Within vdW-DF3-opt2, lead on the gallium site in Ga3 Hf1 Zn3 in R-3m, #166 (1 of 12 replaced) is found to have a density of electronic states g(E) within roughly 0.4 eV on either side of the Fermi level of 0.264 states/eV per atom.
A (0001) slab of Ag3 Mg2 Sc2 in R-3m, #166 (14.2 Å thin film) was studied in GGA-PBEsol, where its density of electronic states g(E) within roughly 0.2 eV on either side of the Fermi level equals 0.711 states/eV per atom.
Within r²SCAN, Mg1 Ni1 Sc1 in P4/mmm, #123 is found to have a volume of 17.6 Å³/atom.
Within r²SCAN, a neutral bromine-site vacancy in a sheet of Br6 Cu2 Sn1 (36-site supercell, all Δμ = 0 relative to the elemental phases) is found to have a formation energy of 1.62 eV.
The (100) surface of Sc2ZrO in Cmmm (9.5 Å film) was studied in LDA, where its electron work function equals 3.66 eV.
Within GGA-PBEsol, Ga substituting for Pb in PbB4O7 in Pmn21 (1 in 4) is found to have a substitutional energy of 1.58 eV.
Within HSE06, a (001) film of BaSnBi2 (about 9 Å thick (on the ordered crystal's own axes), with As for the outermost Bi) is found to have a calculated band gap of 0.00 eV.
A neutral carbon self-interstitial in C4 Ta1 Ti3 in Cmmm, #65 (32-site supercell, all Δμ = 0 relative to the elemental phases) was studied in rMS-RPBEl (remark: doubtful: it includes the strain energy of another functional's geometry), where its formation energy equals 4.45 eV.
A neutral Ag vacancy in Sc3Pt2Ag3 in P31m (24-atom cell, from the pure elements) was studied in r²SCAN+SOC (remark: doubtful: it includes the strain energy of another functional's geometry), where its formation energy equals 1.21 eV.
Neutral vanadium on the tellurium site (site 5 of 7) in Mo3 Se1 Te7 V1 in P3m1, #156 (36-site supercell, all Δμ = 0 relative to the elemental phases) was studied in r²SCAN+rVV10 (remark: doubtful), where its formation energy equals 2.11 eV.
Within HSE06, gallium on the silicon site in Al3 Fe2 Si1 in Fd-3m, #227 (1 of 4 replaced) is found to have a substitutional energy of 1.17 eV.
Within GGA-PBEsol, niobium on the platinum site (4-fold site) in Pt2 Si1 in P31m, #157 (1 of 18 replaced) is found to have a density of electronic states g(E) within roughly 0.4 eV on either side of the Fermi level of 0.327 states/eV per atom.